Simulation summary

methylated amorphous SiO2 (a model of SiOCH), with 2.8 Si-CH3 and 1.4 OH per nm², MoO2Cl2 adsorbed on a full inhibitor layer of bis(dimethylamino)dimethylsilane (bound by SiMe2(NMe2)2 + H* → SiC4H12N* + C2H7N; 0.7 per nm²), 1.45 nm² cell by transition-state theory on HSE06-D3(BJ)//r2SCAN+rVV10 (remark: not checked against measurements; one patch of a glass that a learned potential made; the slab may have a lower form; with estimated vibrations) -> log10 of the rate coefficient for molecular desorption in s⁻¹ at 250 °C 11.3, log10 of the rate coefficient for molecular desorption in s⁻¹ at 400 °C 12.5, log10 of the rate coefficient for molecular desorption in s⁻¹ at 550 °C 13.2
gas-phase reaction HfI4 + Si(NH2)3 → HfI3 + SiI(NH2)3, second reactant: a molecular model of a K centre, which is a threefold Si with an unpaired electron; surface modeled: silicon nitride by transition-state theory with Eckart tunneling on ωB97M-V//ωB97X-D3(BJ) (remark: not checked against measurements; in ωB97M-V at 300 °C it's limited by collisions, so only an upper bound; the pair has a much lower bound form, so the molecule may stay on the site instead; another of the model's groups binds in the highest saddle, which may lie too low; overstated, as the saddle lies below the reactants; the pair may be trapped as a complex; strong spin-orbit coupling is left out) -> log10 k_HPL at 100 °C (k in cm³/molecule/s) -9.6, log10 k_HPL at 200 °C (k in cm³/molecule/s) -9.5, log10 k_HPL at 300 °C (k in cm³/molecule/s) -9.5, log10 k_HPL at 400 °C (k in cm³/molecule/s) -9.5
SiH4 adsorbed on graphite(0001), coverage 0.77 per nm², intact by r2SCAN+rVV10 -> sum of the net atomic Bader charges over the adsorbate 0.00 e, adsorbate-induced work-function shift, Δφ 0.03 eV
clean Si(001)-(2×1) with its surface layer replaced by Ge, reaction SiH4(g) → SiH3* + H* (dissociative adsorption) at the two atoms of one dimer (bare Ge and bare Ge), 2.36 nm² cell by RPBE//r2SCAN+rVV10 (remark: r2SCAN+rVV10 missed its lab check on barriers) -> barrier height referenced to the adsorbed state 0.68 eV, ETS − E(separated reactants) 0.75 eV, reverse activation energy 1.65 eV, overall energy barrier (largest rise from any state to a later one) 0.75 eV
electron capture by gaseous Sn(OAc)2 with loss of OAc and rearrangement of the resulting Sn(OAc)⁻ ion by PBE0-D3(BJ)//ωB97X-D3(BJ) (remark: not checked against measurements) -> Eth (thermochemical, 0 K) 3.12 eV
β-Si3N4(0001) (6.0 NH2/nm², 6.0 NH/nm²), O atom (bonded to C and Ti; accepting an H bond from N; one of 4 alike) of intact adsorbed Ti(OiPr)4, coverage 0.67 per nm² by r2SCAN ΔSCF on r2SCAN+rVV10 geometries (remark: its lab check passed, but had no case like this) -> O 1s binding energy (referenced to the vacuum level of the adsorbate-free surface, calibrated to one measured line) 534.85 eV
subsurface chlorine occupying an interstitial position in Si-terminated NiSi2(111), 2.0 Cl atoms/nm², most stable site up to 2.58 Å deep by rev-vdW-DF2 (remark: a host atom moved far off its site; metastable, as a structure with a displaced host atom lies over 1 eV lower) -> lowest of three vibrational eigenfrequencies with only the Cl atom free to move 182 cm-1, Cl local vibrational mode (LVM) frequency, middle of three, host frozen 307 cm-1, highest of the three Cl normal-mode frequencies in a rigid host 359 cm-1
Al(acac) adsorbed on Rh(211), acac: acetylacetonate by rev-vdW-DF2 (remark: this method missed its lab check) -> reaction energy to form it from solid aluminum and gaseous CH4, H2O and H2 0.66 eV
amorphous Al2O3 film surface with an areal OH density of 7.2/nm², reaction Mo(CO)6 → Mo(CO)5* + CO at a full inhibitor layer of bis(dimethylamino)dimethylsilane (bound by SiMe2(NMe2)2 + H* → SiC4H12N* + C2H7N; 1.8 per nm²), 1.11 nm² cell, gas at 10 Pa by transition-state theory on HSE06-D3(BJ)//r2SCAN+rVV10 (remark: not checked against measurements; one patch of a glass that a learned potential made; the slab has a lower form; with estimated vibrations) -> log10 of the net rate per site in s⁻¹ at 150 °C, ignoring competing reactions -13.4, log10 of the net rate per site in s⁻¹ at 250 °C, ignoring competing reactions -11.0, log10 of the net rate per site in s⁻¹ at 350 °C, ignoring competing reactions -9.4
F–Ge pair (neutral atoms, isolated), lowest electronic state found by scalar-relativistic r2SCAN -> E_HOMO at R = 0.15 Å -3.04 eV, E_HOMO at R = 0.2 Å -2.24 eV, E_HOMO at R = 0.25 Å -2.46 eV, E_HOMO at R = 0.3 Å -2.05 eV, E_HOMO at R = 0.35 Å -2.33 eV, E_HOMO at R = 0.4 Å -2.85 eV
Lu3Os in Pnma, r2SCAN structure, axes c < a < b by r2SCAN + SOC -> vF (Fermi-surface average) 2.28 ×10⁵ m/s
Si–O bond scission in aqueous Si(OH)3-OSiH3, a molecular model of SiO2, by H2O with the aid of H2SO4, 3 further explicit waters, etchant at 1 mol/L, its parts already together, associative path by ωB97M-V/SMD//B3LYP-D4 (remark: this method missed its lab check; the change with temperature is unreliable) -> activation free energy at 80 °C (largest rise from the reactants or any earlier minimum) 83.4 kJ/mol, log10 of the pseudo-first-order Eyring rate constant per bond in s⁻¹ at 80 °C and 1 mol/L preassociated etchant 0.5, activation free energy at 160 °C (largest rise from the reactants or any earlier minimum) 99.1 kJ/mol, log10 of the pseudo-first-order Eyring rate constant per bond in s⁻¹ at 160 °C and 1 mol/L preassociated etchant 1.0